Fe(C₃H₆O)₂(SCN)₂ (space group #2)
functional: r2SCAN+rVV10
band-gap shift per unit pressure: -51.9 meV/GPa
calculated band gap volume deformation potential: 0.70 eV
calculated rate of change of the minimum vertical gap with the natural logarithm of volume: 0.73 eV
d(log moment)/d(log volume): -0.03
bulk modulus (K): 13.5 GPa

La4 Li1 Ni1 O8 (space group #65)
functional: r2SCAN+U
band-gap shift per unit pressure: 11.0 meV/GPa
calculated band gap volume deformation potential: -1.68 eV
calculated rate of change of the minimum vertical gap with the natural logarithm of volume: -1.68 eV
d(log moment)/d(log volume): 0.68
bulk modulus (K): 153 GPa

LiSr2NH2 (space group Pnma)
functional: r2SCAN
band-gap shift per unit pressure: 16.7 meV/GPa
calculated band gap volume deformation potential: -0.52 eV
calculated rate of change of the minimum vertical gap with the natural logarithm of volume: -1.50 eV
bulk modulus (K): 31.4 GPa

As4 Ba4 Ge1 (space group #137)
functional: r2SCAN+rVV10
band-gap shift per unit pressure: -23.6 meV/GPa
calculated band gap volume deformation potential: 0.95 eV
calculated rate of change of the minimum vertical gap with the natural logarithm of volume: 0.77 eV
bulk modulus (K): 40.1 GPa

stannite Ag₂CdSnSe₄
functional: r2SCAN+rVV10
band-gap shift per unit pressure: 19.6 meV/GPa
calculated band gap volume deformation potential: -1.05 eV
calculated rate of change of the minimum vertical gap with the natural logarithm of volume: -1.05 eV
bulk modulus (K): 53.5 GPa

Sr3Cr2MoO9 (space group P-3m1)
functional: r2SCAN+U
band-gap shift per unit pressure: -17.7 meV/GPa
calculated band gap volume deformation potential: 3.00 eV
calculated rate of change of the minimum vertical gap with the natural logarithm of volume: 2.71 eV
d(log moment)/d(log volume): 0.36
bulk modulus (K): 170 GPa

Na2 O3 Te1 (space group #14)
functional: r2SCAN
band-gap shift per unit pressure: -51.8 meV/GPa
calculated band gap volume deformation potential: 2.05 eV
calculated rate of change of the minimum vertical gap with the natural logarithm of volume: 1.96 eV
bulk modulus (K): 39.6 GPa

In2SnTe4 (space group P-42m)
functional: r2SCAN+rVV10
band-gap shift per unit pressure: -181 meV/GPa
calculated band gap volume deformation potential: 3.79 eV
calculated rate of change of the minimum vertical gap with the natural logarithm of volume: 2.53 eV
bulk modulus (K): 20.9 GPa

Al1 O4 V1 (space group #186)
functional: r2SCAN
band-gap shift per unit pressure: 32.9 meV/GPa
calculated band gap volume deformation potential: -3.41 eV
calculated rate of change of the minimum vertical gap with the natural logarithm of volume: -3.40 eV
bulk modulus (K): 104 GPa

Ca4 Mg1 Te5 (space group #166)
functional: r2SCAN+rVV10
band-gap shift per unit pressure: -60.3 meV/GPa
calculated band gap volume deformation potential: 2.61 eV
calculated rate of change of the minimum vertical gap with the natural logarithm of volume: 1.08 eV
bulk modulus (K): 43.3 GPa

Ca3 Cr2 O8 (space group #5)
functional: r2SCAN+U
band-gap shift per unit pressure: -4.6 meV/GPa
calculated band gap volume deformation potential: 0.46 eV
calculated rate of change of the minimum vertical gap with the natural logarithm of volume: -0.01 eV
d(log moment)/d(log volume): 0.19
bulk modulus (K): 99.3 GPa

Br6 In1 Mg1 Sc1 (space group #149)
functional: r2SCAN+rVV10
band-gap shift per unit pressure: -313 meV/GPa
calculated band gap volume deformation potential: 5.43 eV
calculated rate of change of the minimum vertical gap with the natural logarithm of volume: 5.53 eV
bulk modulus (K): 17.4 GPa

As4 Ge1 Te7 (space group #164)
functional: r2SCAN+rVV10
band-gap shift per unit pressure: -109 meV/GPa
calculated band gap volume deformation potential: 3.37 eV
calculated rate of change of the minimum vertical gap with the natural logarithm of volume: 3.38 eV
bulk modulus (K): 30.9 GPa

Ce1 O8 Pb1 V2 (space group #119)
functional: r2SCAN
band-gap shift per unit pressure: -7.3 meV/GPa
calculated band gap volume deformation potential: 0.79 eV
calculated rate of change of the minimum vertical gap with the natural logarithm of volume: 0.90 eV
bulk modulus (K): 108 GPa

Sr2AgWO6 (space group C2/m)
functional: r2SCAN
band-gap shift per unit pressure: 8.4 meV/GPa
calculated band gap volume deformation potential: -0.86 eV
calculated rate of change of the minimum vertical gap with the natural logarithm of volume: -0.26 eV
d(log moment)/d(log volume): 0.56
bulk modulus (K): 102 GPa

orthorhombic HoCrO₃
functional: r2SCAN+U
remark: 4f levels left out; 4f moments left out
band-gap shift per unit pressure: 3.0 meV/GPa
calculated band gap volume deformation potential: -0.65 eV
d(log moment)/d(log volume): 0.25
bulk modulus (K): 212 GPa

C₅H₇AgO₂ (space group #14)
functional: r2SCAN+rVV10
band-gap shift per unit pressure: -68.3 meV/GPa
calculated band gap volume deformation potential: 1.30 eV
calculated rate of change of the minimum vertical gap with the natural logarithm of volume: 1.04 eV
bulk modulus (K): 19.1 GPa

F3 Ge3 O4 P1 (space group #146)
functional: r2SCAN
band-gap shift per unit pressure: -25.2 meV/GPa
calculated band gap volume deformation potential: 0.36 eV
calculated rate of change of the minimum vertical gap with the natural logarithm of volume: -0.50 eV
bulk modulus (K): 14.2 GPa

F6 Si1 Sn1 (space group #225)
functional: r2SCAN
band-gap shift per unit pressure: -57.4 meV/GPa
calculated band gap volume deformation potential: 3.49 eV
calculated rate of change of the minimum vertical gap with the natural logarithm of volume: 3.07 eV
bulk modulus (K): 60.9 GPa

O5 Ta1 W1 (space group #15)
functional: r2SCAN+U
band-gap shift per unit pressure: -6.0 meV/GPa
calculated band gap volume deformation potential: 1.30 eV
calculated rate of change of the minimum vertical gap with the natural logarithm of volume: 0.72 eV
d(log moment)/d(log volume): 0.47
bulk modulus (K): 218 GPa

Au1 In1 S2 (space group #72)
functional: r2SCAN+rVV10
band-gap shift per unit pressure: -149 meV/GPa
calculated band gap volume deformation potential: 3.99 eV
calculated rate of change of the minimum vertical gap with the natural logarithm of volume: 3.64 eV
bulk modulus (K): 26.8 GPa

PtSe (space group P42/mmc)
functional: r2SCAN
band-gap shift per unit pressure: 9.6 meV/GPa
calculated band gap volume deformation potential: -1.06 eV
calculated rate of change of the minimum vertical gap with the natural logarithm of volume: -2.14 eV
bulk modulus (K): 110 GPa

Ba1 Co1 F6 Sr1 (space group #163)
functional: r2SCAN+U
band-gap shift per unit pressure: -12.4 meV/GPa
calculated band gap volume deformation potential: 0.61 eV
calculated rate of change of the minimum vertical gap with the natural logarithm of volume: 0.61 eV
d(log moment)/d(log volume): 0.00
bulk modulus (K): 49.2 GPa

Ca2 O6 Sr1 Te1 (space group #14)
functional: r2SCAN
band-gap shift per unit pressure: 64.2 meV/GPa
calculated band gap volume deformation potential: -6.86 eV
calculated rate of change of the minimum vertical gap with the natural logarithm of volume: -8.12 eV
bulk modulus (K): 107 GPa